DFT results

With r²SCAN+rVV10, we obtain for BaHf4S8 (R-3m) (remark: metallic, and in good metals electrons carry most of the heat) a Pugh's ratio B/G of 1.57, a P-wave velocity V_P of 3.91 km s⁻¹, a transverse wave speed c_T of 2.30 km s⁻¹, an average sound speed v_avg of 2.55 km s⁻¹, a Debye temperature (Θ_D) of 256 K and a theoretical minimum κ_L of 0.54 W/(m K).
Calculations on SrMgIn (P-62m) with DFT-r2SCAN yield a G of 15.2 GPa, a Young's modulus of 39.6 GPa, a ν of 0.30, a ρ of 4.09 g/cm^3, a hydrostatic bulk modulus of 33.4 GPa and an elastic anisotropy (universal index) of 4.6.
Calculations on MgPd3Sn3 (R-3) with DFT-r2SCAN yield an occupation n_4d per Pd atom of 9.4, a centroid of the occupied Pd 4d PDOS (E_F = 0) of -3.56 eV, an occupation n_5s per Sn atom of 1.4, a centroid of the occupied Sn 5s PDOS (E_F = 0) of -7.76 eV, an occupation n_5p per Sn atom of 2.7 and a centroid of the occupied Sn 5p PDOS (E_F = 0) of -3.43 eV.
Calculations on BaNi2SbAs (I4mm) with DFT-r2SCAN yield a PDOS(E_F) of barium 5d orbitals per eV per atom of Ba of 0.53, a PDOS(E_F) of nickel 3d orbitals per eV per atom of Ni of 0.78, a PDOS(E_F) of antimony 5s orbitals per eV per atom of Sb of 0.035, a PDOS(E_F) of antimony 5p orbitals per eV per atom of Sb of 0.54, a PDOS(E_F) of arsenic 4s orbitals per eV per atom of As of 0.024 and a PDOS(E_F) of arsenic 4p orbitals per eV per atom of As of 0.54.